Calculated properties

r²SCAN run on tetragonal Tm2Ni2Sn in P4/mbm finished: states at the Fermi level per eV per atom of its element (Tm 5d) = 0.57, states at the Fermi level per eV per atom of its element (Ni 3d) = 0.36, states at the Fermi level per eV per atom of its element (Sn 5s) = 0.026, states at the Fermi level per eV per atom of its element (Sn 5p) = 0.35
r²SCAN run on La2Rh3Ir2B4 in Fmmm finished: states at the Fermi level per eV per atom of its element (La 5d) = 0.60, states at the Fermi level per eV per atom of its element (La 4f) = 0.098, states at the Fermi level per eV per atom of its element (Rh 4d) = 0.37, states at the Fermi level per eV per atom of its element (Ir 5d) = 0.17, states at the Fermi level per eV per atom of its element (B 2p) = 0.16
r²SCAN run on tetragonal LaPtGe3 in I4mm finished: states at the Fermi level per eV per atom of its element (La 5d) = 0.20, states at the Fermi level per eV per atom of its element (La 4f) = 0.10, states at the Fermi level per eV per atom of its element (Pt 5d) = 0.15, states at the Fermi level per eV per atom of its element (Ge 4s) = 0.042, states at the Fermi level per eV per atom of its element (Ge 4p) = 0.20
r²SCAN run on monoclinic BaCu2Ga2 in C2/c finished: states at the Fermi level per eV per atom of its element (Ba 5d) = 0.44, states at the Fermi level per eV per atom of its element (Cu 3d) = 0.069, states at the Fermi level per eV per atom of its element (Ga 4s) = 0.029, states at the Fermi level per eV per atom of its element (Ga 4p) = 0.34
r²SCAN run on cubic Ca12Pd6Sn in Im-3 finished: states at the Fermi level per eV per atom of its element (Ca 3d) = 0.28, states at the Fermi level per eV per atom of its element (Pd 4d) = 0.080, states at the Fermi level per eV per atom of its element (Sn 5s) = 0.005, states at the Fermi level per eV per atom of its element (Sn 5p) = 0.28
r2SCAN+rVV10 run on monoclinic Ba12Pd5Pt in C2/m finished: states at the Fermi level per eV per atom of its element (Ba 5d) = 0.46, states at the Fermi level per eV per atom of its element (Pd 4d) = 0.025, states at the Fermi level per eV per atom of its element (Pt 5d) = 0.027
r²SCAN run on orthorhombic ScRu2Al in Imm2 finished: states at the Fermi level per eV per atom of its element (Sc 3d) = 0.33, states at the Fermi level per eV per atom of its element (Ru 4d) = 0.75, states at the Fermi level per eV per atom of its element (Al 3p) = 0.12
r²SCAN run on rhombohedral YScPd4Sn2 in R-3m finished: states at the Fermi level per eV per atom of its element (Y 4d) = 0.55, states at the Fermi level per eV per atom of its element (Sc 3d) = 0.64, states at the Fermi level per eV per atom of its element (Pd 4d) = 0.27, states at the Fermi level per eV per atom of its element (Sn 5s) = 0.033, states at the Fermi level per eV per atom of its element (Sn 5p) = 0.53
r²SCAN run on CePtSn in Pnma finished: states at the Fermi level per eV per atom of its element (Ce 5d) = 0.58, states at the Fermi level per eV per atom of its element (Ce 4f) = 0.88, states at the Fermi level per eV per atom of its element (Pt 5d) = 0.21, states at the Fermi level per eV per atom of its element (Sn 5s) = 0.025, states at the Fermi level per eV per atom of its element (Sn 5p) = 0.51
r²SCAN run on tetragonal ZrPd5Ga2 in I4/mmm finished: states at the Fermi level per eV per atom of its element (Zr 4d) = 0.44, states at the Fermi level per eV per atom of its element (Pd 4d) = 0.18, states at the Fermi level per eV per atom of its element (Ga 4s) = 0.039, states at the Fermi level per eV per atom of its element (Ga 4p) = 0.36
r²SCAN run on tetragonal Y2InAlC in P4/mmm finished: states at the Fermi level per eV per atom of its element (Y 4d) = 0.28, states at the Fermi level per eV per atom of its element (In 5s) = 0.011, states at the Fermi level per eV per atom of its element (In 5p) = 0.20, states at the Fermi level per eV per atom of its element (Al 3p) = 0.12, states at the Fermi level per eV per atom of its element (C 2p) = 0.081
r2SCAN+rVV10 run on La4BiSeS2 in P2/m finished: states at the Fermi level per eV per atom of its element (La 5d) = 0.64, states at the Fermi level per eV per atom of its element (La 4f) = 0.14, states at the Fermi level per eV per atom of its element (Bi 6s) = 0.002, states at the Fermi level per eV per atom of its element (Bi 6p) = 0.15, states at the Fermi level per eV per atom of its element (Se 4p) = 0.054, states at the Fermi level per eV per atom of its element (S 3p) = 0.043